When beta-Si3N4 (P63/m) is calculated with r2SCAN0, the calculated largest Eg near the Fermi energy is 6.918 eV and the calculated energy gap between occupied and unoccupied states is 6.918 eV. Experiment gives Si3N4 (amorphous) a band gap of 5.0 eV (approximate value). When a (100)-oriented C54 titanium digermanide surface (11.2 Å thick film) is calculated with WC, the density of states within about 0.2 eV of the Fermi energy is 0.634 states/eV per atom. When AlIn2ScN4 (Cm) is calculated with GGA-PBEsol, the calculated minimum direct band gap is 1.358 eV. When GaInSSe (R3m) is calculated with PBE+D3(BJ), the V/N is 25.2 Å3/atom. We ran TPSS on a neutral missing Pt atom (v_{Pt}) in CdI2-type platinum diselenide (27-atom simulation cell) and found that its density of states within about 0.4 eV of the Fermi energy is 0.278 states/eV per atom. When substitutional Pb on the Ti site (Pb_{Ti}) (next to 2 C and 4 N) in Ti2CN (Pmmn) (x_Pb = 25%) is calculated with r²SCAN, the density of states within about 0.4 eV of the Fermi energy is 0.300 states/eV per atom. We ran HSE03 on a neutral missing Si atom (v_{Si}) (site 1 of 2) in GeSi2N4 (P2_1/m) (28-atom simulation cell) and found that its calculated largest Eg near the Fermi energy is 2.490 eV, its calculated energy gap between occupied and unoccupied states is 0.000 eV, its total magnetic moment per cell is 4 Bohr magnetons and its largest local magnetic moment (spin contribution) is 0.796 Bohr magnetons. We ran GGA-PBEsol on a thin film exposing the (110) face of gallium arsenide (t ≈ 8 Å, outermost As atoms replaced with Sb) and found that its electron affinity (EA) is 3.98 eV.